Calculated properties

formula; system; theory; remark; ε(+2/+1) − E_VBM (orthorhombic HfO₂) [eV]; ε(+1/0) − E_VBM (orthorhombic HfO₂) [eV]
V_O near the interface of orthorhombic HfO₂ with its (100) face on amorphous SiO₂; 5.9 Å into the amorphous SiO2 from interface 2, at a site bonded to 2 Si; r²SCAN; "one site in one model; a metastable level in HSE06; the same calculation in HSE06 missed its lab check"; 1.50; 0.05